DFT results

We ran r2SCAN+rVV10//rev-vdW-DF2 on the surface reaction SiHCl₃_ad → SiCl₃_ad + H_ad on Si-precovered, Si-terminated C54-TiSi₂(111) (8.8 Si_ad nm⁻²) (1.36 nm² surface supercell) (remark: the same calculation in rev-vdW-DF2 missed its lab check on clean surfaces' barriers; the clean surface's value is doubtful; it binds differently on the clean surface) and found that its change in apparent activation energy relative to the clean surface, both measured from the gas phase is 0.95 eV.

We ran optB88-vdW//rev-vdW-DF2 on the reaction AlH2(Cp)* → AlH(Cp)* + H* on Al-terminated θ-CuAl2(001) (remark: the same calculation in rev-vdW-DF2 missed its lab check; the saddle is mainly another motion than the bond's breaking) and found that its forward barrier E_a,fwd, referenced to the adsorbed reactant is 0.68 eV and its transition-state energy relative to the gas-phase reactant is -1.08 eV.

When a near-interface Si dangling bond with two C and one N back-bonds at nitrided SiO2 on 4H-SiC(11-20) (0.6 Å into the 4H-SiC from interface 2, total charge 0, reaction: Si-H + H′2 → Si-H′ + HH′) is calculated with r2SCAN (remark: one path at one site in one model; the same calculation in HSE06 missed its lab check), the E_rel of the initial state (ref. charge-neutral passivated site alone and free H₂) is 0.68 eV, the transition-state energy E_TS referenced to the isolated neutral passivated dangling bond and H₂(g) is 2.74 eV and the FS energy vs. lone neutral passivated center and H₂(g) is 0.12 eV.

We ran ωB97X-D3(BJ) on the gas-phase ligand exchange SiH2Cl2 + SiH2Cl2 → SiHCl3 + SiH3Cl and found that its ΔS‡(298 K, 1 bar) relative to separated reactants on the singlet surface is -161.4 J/(mol K) and its zero-point energy correction to the activation enthalpy from separated reactants (singlet pathway) is 3.0 kJ mol⁻¹.

We ran HSE06 on r2SCAN+rVV10 geometries on P42/nmc-phase ZrO₂ with 6.25% O-site vacancies left uncompensated (supercell of Zr₃₂O₆₀, σ_ij = 0 for all components) (remark: not checked against measurements) and found that its calculated band gap E_g (counting any defect levels) is 1.53 eV.

We ran ωB97M-V//r2SCAN+rVV10 on MoO2Cl2 adsorbed on a full inhibitor layer of acetic acid (bound by AcOH + OH* → C2H3O2* + H2O; 3.9 per nm²) on amorphous Ta₂O₅ with 4.7 OH per 100 Å² of surface (1.27 nm² surface unit cell) (remark: not checked against measurements; one patch of a glass that a learned potential made; the slab has a lower form) and found that its E_ads of the molecule (negative = bound) is -1.42 eV.

When a Ti atom (bonded to 4 Br) of gaseous titanium tetrabromide (TiBr4) (isolated-molecule calculation) is calculated with PBEsol ΔSCF on r2SCAN+rVV10 geometries (remark: less sure for a transition metal in a compound), the Ti 2p3/2 BE shift from Ti with 4 bonded Cl neighbors in TiCl₄ vapor is -0.80 eV.

We ran r2SCAN with HSE06 band edges on Ca on Ga's site in zinc-blende GaAs in F-43m (remark: a lower state may be missing; spin-orbit coupling matters here, and is left out; a charge may not be stable; this method missed its lab check) and found that its (0/+) level relative to the valence band maximum is 0.15 eV, its (0/+) level's depth below the conduction band minimum is 1.21 eV, its (−/0) level relative to the valence band maximum is 0.15 eV and its (−/0) level's depth below the conduction band minimum is 1.21 eV.